Computed values

Formula	System	Functional	Remark	gas-phase electronic term ΔE‡_gas of the Gibbs energy of activation at 25 °C [kJ mol⁻¹]	Solvation contribution to the Gibbs free energy of activation (implicit solvent, 25 °C) [kJ mol⁻¹]	ΔZPE‡ at 25 °C [kJ mol⁻¹]	Thermal enthalpy contribution to the Gibbs free energy of activation at 25 °C [kJ mol⁻¹]	-TΔS term in the Gibbs free energy barrier at 25 °C [kJ mol⁻¹]
aqueous oxidation of the Ge-Ge bond of GeH(GeH3)(SiH3)-GeH3 (a cluster model of SiGe) by peracetic acid	3 additional explicit water molecules, 1 M etchant, single-step oxidation	ωB97M-V/SMD//B3LYP-D4	this method missed its lab check; B3LYP-D4 and ωB97M-V disagree, so the saddle may be misplaced; probably too high, as this functional overestimates saddles with a long O-O bond; ωB97M-V's barriers for Ge and SiGe are far above those from measured etch rates	105.1	-5.0	0.2	2.2	51.6
aqueous cleavage of the Si-O bond of Si(OH)2-O in the ring Si(OH)2O(Si(OH)2O)3 (a cluster model of SiO2) by OH⁻	associative pathway, 3 additional explicit waters, etchant concentration 1 mol/L	ωB97M-V/SMD//B3LYP-D4	this method missed its lab check	25.8	14.6	5.0	-4.2	9.9
acid attack by aqueous H3O⁺ on PH(O)(OCH2CH3)-OCH2CH3 that hydrolyzes its P-O bond	associative pathway, 3 additional explicit waters, etchant concentration 1 mol/L	ωB97M-V/SMD//B3LYP-D4	this method missed its lab check; a lower path may exist; probably too high, as the hydronium must stay beside the bond	22.5	28.8	9.9	-0.5	56.1
aqueous cleavage of the Si-O bond of C6H18O3Si3 (SMILES C[Si]1(C)O[Si](C)(C)[O:2][Si:1](C)(C)O1, between its mapped atoms) by water	+3 explicit H2O, pure H2O, direct, no adduct	ωB97M-V/SMD//B3LYP-D4	this method missed its lab check	114.8	-25.6	-0.7	-5.1	58.9
aqueous cleavage of the P-O bond of PO(OH)2-OSi(OH)3 (a cluster model of phosphosilicate glass) by F⁻	associative pathway, 3 additional explicit waters, etchant concentration 1 mol/L	ωB97M-V/SMD//B3LYP-D4	this method missed its lab check	87.2	19.1	2.6	-0.1	0.3
HCl-induced splitting of Al(OH)F(H2O)-OAl(OH)2(H2O) (Al2O3 model cluster) at its Al–O bond under aqueous conditions	with 3 extra waters treated explicitly, 1 mol L⁻¹ preassembled etchant, metal first coordinates the incoming group	ωB97M-V/SMD//B3LYP-D4	this method missed its lab check; the metal has fewer neighbors than in many solids, so may react far more easily than its film; the metal may hold too few waters; ωB97M-V's barriers on metals are below measured ones; forms with a further bridge, which can be much lower, were left out	67.5	6.0	-0.7	-2.0	3.3
the aqueous cleavage of the Si-O bond of Si(OH)3-OTi(OH)3 (a cluster model of a silicate of Ti) by HF2⁻	3 further explicit waters, etchant at 1 mol/L, associative path	ωB97M-V/SMD//B3LYP-D4	this method missed its lab check; the metal has fewer neighbors than in many solids, so may react far more easily than its film; the metal may hold too few waters; forms with a further bridge, which can be much lower, were left out	13.5	26.3	3.5	-4.8	10.9
wet-chemical oxidation by aqueous H2O2 of the Si-Si bond of SiH(OH)-Si on a Si(100)-like edge of a 10-atom Si cage cluster passivated with H	microsolvated by 3 additional H2O, c(etchant) = 1 mol/L, oxidation in multiple steps	ωB97M-V/SMD//B3LYP-D4	this method missed its lab check	-21.4	50.6	0.5	0.5	54.4
Si–Si bond cleavage by water in the Si cluster model Si(OH)3-SiH3 in the aqueous phase	associative route in pure H₂O, 6 explicit waters in addition to the reactants	ωB97M-V/SMD//B3LYP-D4	this method missed its lab check	35.9	2.0	4.2	-2.3	51.0
aqueous cleavage of the Si-O bond of Si(OH)2(O⁻)-OSiH3 (a cluster model of SiO2 in an alkali) by acid hydrolysis with H3O⁺	associative pathway, 3 additional explicit waters, etchant concentration 1 mol/L	ωB97M-V/SMD//B3LYP-D4	this method missed its lab check	44.3	15.4	6.4	-6.3	15.5
OH⁻ attack on an Al(OH)2(H2O)-SbH2 cluster representing AlSb with Al–Sb bond rupture in aqueous medium	with 3 extra water molecules treated explicitly, 1 mol L⁻¹ etchant, via hydrolysis	ωB97M-V/SMD//B3LYP-D4	this method missed its lab check; the metal has fewer neighbors than in many solids, so may react far more easily than its film; the metal may hold too few waters; ωB97M-V's barriers on metals are below measured ones	20.0	4.0	-13.6	-0.5	0.9
the aqueous cleavage of the Si-F bond of Si(OH)2F-F by water	3 further explicit waters, in pure water, associative path	ωB97M-V/SMD//B3LYP-D4	this method missed its lab check	44.6	-46.5	3.5	-3.1	48.2
neutral aqueous hydrolysis of GeH(GeH3)(SiH3)–SiH3 (a cluster mimicking SiGe) at the Ge–Si bond	+3 explicit H2O, pure H2O, direct, no adduct	ωB97M-V/SMD//B3LYP-D4	this method missed its lab check; ωB97M-V's barriers for Ge and SiGe are far above those from measured etch rates	219.2	-63.1	-1.8	2.4	39.5
the aqueous cleavage of the Si-O bond of SiH2(OH)-OSiH3 (a cluster model of hydrogen silsesquioxane) by F⁻	3 further explicit waters, etchant at 1 mol/L, associative path	ωB97M-V/SMD//B3LYP-D4	this method missed its lab check; rough, as its top isn't a saddle	-91.3	84.8	9.7	-6.0	65.7
reaction of HF with the tin silicate model compound Sn(OH)3-OSi(OH)3 to break the Sn–O bond under aqueous conditions	3 additional explicit water molecules, 1 M etchant, pathway in which the metal first binds the incoming group	ωB97M-V/SMD//B3LYP-D4	this method missed its lab check; the metal has fewer neighbors than in many solids, so may react far more easily than its film; the metal may hold too few waters; ωB97M-V's barriers on metals are below measured ones; forms with a further bridge, which can be much lower, were left out	34.6	13.4	-1.0	-2.4	3.6
acid hydrolysis of the Si–C bond in Si(CH2SiH3)2(OH)-CH2SiH3 (a cluster model of SiC or SiCO) by H3O⁺ in aqueous solution	with 3 extra water molecules treated explicitly, 1 mol L⁻¹ etchant, via a dissociative pathway	ωB97M-V/SMD//B3LYP-D4	this method missed its lab check; probably too high, as the hydronium must stay beside the bond	45.9	48.5	3.3	-3.5	62.1
GeH(GeH3)2-H oxidation at the Ge-H bond (Ge cluster model, oxidant: H2O2, solvent: water)	6 additional explicit water molecules, 1 M etchant, single-step oxidation	ωB97M-V/SMD//B3LYP-D4	this method missed its lab check; B3LYP-D4 and ωB97M-V disagree, so the saddle may be misplaced; probably too high, as this functional overestimates saddles with a long O-O bond; ωB97M-V's barriers for Ge and SiGe are far above those from measured etch rates	128.6	-7.1	-10.0	5.2	42.9
the aqueous cleavage of the Sn-O bond of Sn(OH)3-OSn(OH)3 (a cluster model of SnO2) by water (helped by NH3)	3 further explicit waters, etchant at 1 mol/L, hydrolysis	ωB97M-V/SMD//B3LYP-D4	this method missed its lab check; the metal has fewer neighbors than in many solids, so may react far more easily than its film; the metal may hold too few waters; ωB97M-V's barriers on metals are below measured ones; forms with a further bridge, which can be much lower, were left out	12.4	31.9	-3.2	-1.9	2.0
the aqueous cleavage of the Si-N bond of Si(OH)3-N(SiH3)2 (a cluster model of silicon nitride) by HF with HCl	3 further explicit waters, etchant at 1 mol/L, its parts already together, associative path	ωB97M-V/SMD//B3LYP-D4	this method missed its lab check; ωB97M-V's Si-N barriers are far below those from measured etch rates	-60.3	37.2	15.2	-2.0	59.8
Si–N bond cleavage in Si(NH2)2(OH)-NHSiH3 (a silicon nitride cluster model) by HF2⁻ with NH4⁺ in aqueous solution	3 additional explicit water molecules, 1 M preassociated etchant, associative pathway	ωB97M-V/SMD//B3LYP-D4	this method missed its lab check; probably overstates the barrier, as another protonated group would leave first; ωB97M-V's Si-N barriers are far below those from measured etch rates	102.0	-51.4	-6.0	0.1	-3.6
silicon nitride wet-etch step in which aqueous F⁻ with NH4⁺ breaks the Si-N bond of the model cluster Si(NH2)2F-NHSiH3	3 additional explicit water molecules, 1 M preassociated etchant, associative pathway	ωB97M-V/SMD//B3LYP-D4	this method missed its lab check; probably overstates the barrier, as another protonated group would leave first; ωB97M-V's Si-N barriers are far below those from measured etch rates	59.6	-11.2	-11.0	-1.8	5.3
the aqueous cleavage of the B-O bond of [B(OH)2F-OSiH3]⁻ (a cluster model of borosilicate glass) by H3PO4	3 further explicit waters, etchant at 1 mol/L, dissociative path	ωB97M-V/SMD//B3LYP-D4	this method missed its lab check	65.6	-30.4	-2.2	0.2	-0.7
aqueous cleavage of the Si-Si bond of SiH3-SiH3 (a cluster model of silicon) by water (helped by NH3)	associative pathway, 3 additional explicit waters, etchant concentration 1 mol/L	ωB97M-V/SMD//B3LYP-D4	this method missed its lab check	55.9	-33.6	9.0	-0.6	49.4
aqueous cleavage of the Si-H bond of Si(SiH3)(CH3)(OH)-H (a cluster model of silicon with carbon) by F⁻	associative pathway, 3 additional explicit waters, etchant concentration 1 mol/L	ωB97M-V/SMD//B3LYP-D4	this method missed its lab check	-52.0	73.3	2.4	-5.3	64.3
Si–C bond cleavage by aqueous OH⁻ in the low-k organosilicate cluster model Si(OSiH3)3-CH3	associative pathway, 3 additional explicit waters, etchant concentration 1 mol/L	ωB97M-V/SMD//B3LYP-D4	this method missed its lab check; B3LYP-D4 and ωB97M-V disagree, so the saddle may be misplaced	-21.2	83.0	9.6	-4.0	66.4